Computed values

Sr3Mg7Pt4 in C2/m; r2SCAN; real dielectric function ε1(633 nm) -11; imaginary part of the dielectric function at 633 nm 14
monoclinic Hf3NiPd3As4 in Pm, #6; r2SCAN; Hf 5d electron count per atom (filled states) 3.1; centroid of the occupied Hf 5d PDOS (EF = 0) -3.30 eV; Ni 3d electron count per atom (filled states) 8.9; centroid of the occupied Ni 3d PDOS (EF = 0) -2.10 eV; Pd 4d electron count per atom (filled states) 9.2; centroid of the occupied Pd 4d PDOS (EF = 0) -3.95 eV
trigonal Sr3CoRu2O9 in P-3m1, #164; r²SCAN+U; splitting between the top valence band and the next same-spin band 0.00 eV
tetragonal Sr5Si3F in I4/mcm, #140; r2SCAN; calculated VBM–CBM gap 0.00 eV
orthorhombic Mg2GeO4 in Imma, #74; r2SCAN; elastic tensor component C11 271 GPa; elastic tensor component C12 60.3 GPa; elastic tensor component C13 135 GPa; elastic tensor component C22 327 GPa; elastic tensor component C23 123 GPa; elastic tensor component C33 240 GPa
monoclinic La3SnO3 in C2/m, #12; r2SCAN; total magnetic moment per atom 0.05 μ_B/atom
rhombohedral Y2SnSe in R-3m, #166; r²SCAN+rVV10; average QTAIM atomic volume of Y 16.8 Å3; average QTAIM atomic volume of Sn 40.4 Å3; average QTAIM atomic volume of Se 33.9 Å3
cubic Mn in P4132, #213; r2SCAN; real dielectric function ε1(633 nm) 2.8; imaginary part of the dielectric function at 633 nm 23
monoclinic C2H6O6P2Pu in P21/c, #14; r²SCAN+rVV10 shifted to the HSE06 gap; photon energy hν at the 1 per micron onset of direct absorption 3.28 eV; calculated absorption threshold measured from the band-gap energy 0.07 eV; photon energy hν at the 10 per micron onset of direct absorption 5.37 eV; direct contribution to the absorption coefficient at 589 nm 0.00 per μm; η_max of an ideal 0.5 μm thick solar cell (direct transitions only) 2.0 %
Ba8PdPtAu2 in P2/m; r2SCAN; orbital-resolved DOS at EF for Ba 5d (eV⁻¹ per Ba atom) 0.55; orbital-resolved DOS at EF for Pd 4d (eV⁻¹ per Pd atom) 0.041; orbital-resolved DOS at EF for Pt 5d (eV⁻¹ per Pt atom) 0.044; orbital-resolved DOS at EF for Au 5d (eV⁻¹ per Au atom) 0.016
monoclinic Co2Rh3Pt4 in C2/m, #12; r2SCAN (remark: metallic, and in good metals electrons carry most of the heat); bulk-to-shear modulus ratio 2.25; longitudinal sound velocity vL 4.88 km/s; transverse elastic wave velocity vt 2.58 km/s; average acoustic velocity 2.88 km/s; Debye temperature θD 355 K; minimum lattice thermal conductivity 0.96 W/mK
tetragonal La4MgZn in P4/mmm, #123; r2SCAN; Drude plasma energy ħΩ_p 3.19 eV; rms Fermi velocity ⟨v_F²⟩^(1/2) 4.42 ×10⁵ m/s; ρ·λ 22.9 ×10⁻¹⁶ Ω m²; lowest plasma frequency ωp 2.74 eV; maximum Drude plasma frequency 3.40 eV; figure of merit ρλ along the optimal transport axis 19.9 ×10⁻¹⁶ Ω m²
rhombohedral BaNi6Al12 in R-3m, #166; r2SCAN; CIE L* 81; CIELAB a* (+ red, − green) 1; CIELAB b* (+ yellow, − blue) 3; metric chroma C*ab 3
Hf6InGa in P4/mmm; r2SCAN; average QTAIM charge of Hf 0.44 e; average QTAIM charge of In -1.29 e; average QTAIM charge of Ga -1.36 e
CePdSb2 in P4/nmm; r2SCAN; Fermi-level density of states 0.76 per eV per atom
triclinic SrBi5O9 in P1, #1; r²SCAN+rVV10; enthalpy of formation -1.49 eV atom⁻¹
SrCu3Al2 in Cmcm; r2SCAN; average QTAIM atomic volume of Sr 19.7 Å3; average QTAIM atomic volume of Cu 22.1 Å3; average QTAIM atomic volume of Al 10.7 Å3
tetragonal Sc3Pd12Cu in P4/mmm, #123; r2SCAN; average QTAIM charge of Sc 1.66 e; average QTAIM charge of Pd -0.44 e; average QTAIM charge of Cu 0.30 e
orthorhombic ZrAs2 in Pnma, #62; r2SCAN; 400–700 nm absorption cross section per volume of a sphere in water in the small-particle limit 7.8 μm²/μm³; 700–1350 nm absorption cross section per volume of a sphere in water in the small-particle limit 3.4 μm²/μm³
tetragonal Cs2RbMnF6 in I4/m, #87; r²SCAN+U shifted to the HSE06 gap; n∞ 1.51; optical permittivity ε_opt 2.27; refractive index at 589 nm 1.52; long-wavelength birefringence 0.041; birefringence at a wavelength of 589 nm 0.044; Abbe number 70
Rb3Ag2CaBr9 in P-3m1; r²SCAN+rVV10; Vzz(Ag) -0.58 ×10²¹ V/m²; ηQ(Ag) 0.00; Vzz(Ca) -0.54 ×10²¹ V/m²; ηQ(Ca) 0.00; size of the Ca NMR quadrupolar coupling CQ 0.537 MHz; highest pure quadrupole resonance frequency of calcium 0.115 MHz
orthorhombic Ba2CuS3 in Immm, #71; r²SCAN+rVV10; imaginary part of the dielectric constant due to interband transitions at 0.5 eV 0.00; imaginary part of the dielectric constant due to interband transitions at 0.75 eV 0.06; imaginary part of the dielectric constant due to interband transitions at 1 eV 0.32; imaginary part of the dielectric constant due to interband transitions at 1.25 eV 0.28; imaginary part of the dielectric constant due to interband transitions at 1.5 eV 0.21; imaginary part of the dielectric constant due to interband transitions at 2 eV 1.4
orthorhombic KIn(TeO3)2 in Pnma, #62; r²SCAN shifted to the HSE06 gap; photon energy hν at the 1 per micron onset of direct absorption 4.38 eV; calculated absorption threshold measured from the band-gap energy 0.28 eV; photon energy hν at the 10 per micron onset of direct absorption 4.68 eV; direct contribution to the absorption coefficient at 589 nm 0.00 per μm; η_max of an ideal 0.5 μm thick solar cell (direct transitions only) 0.0 %
Y6Pd5Au in Immm; r2SCAN; real dielectric function ε1(633 nm) -6.1; imaginary part of the dielectric function at 633 nm 9.2